[rev-vdW-DF2] elementary step RuCl2(CO)2* → RuCl2(CO)* + CO* on RuAl(110) with mixed Al/Ru termination (remark: an earlier saddle may be higher): Ru-O distance in the transition state (breaking bond) = 2.73 Å, magnitude of the transition state's imaginary frequency (rigid slab) = 87 cm-1, net Bader charge on the adsorbate in the transition state = -2.21 e, zero-point correction to the forward barrier = -0.01 eV
[rev-vdW-DF2] reaction RuO(chd)* → Ru(chd)* + O* on Ru(10-15) precovered with 11.8 O per nm², 1.35 nm² cell, chd: 1,3-cyclohexadiene (remark: the layer rearranges into a higher form than its reference, and a lower one may exist; the search may have missed a lower arrangement of the layer): Ru-O distance in the transition state (breaking bond) = 2.48 Å, magnitude of the transition state's imaginary frequency (rigid slab) = 47 cm-1, net Bader charge on the adsorbate in the transition state = -0.23 e, zero-point correction to the forward barrier = -0.02 eV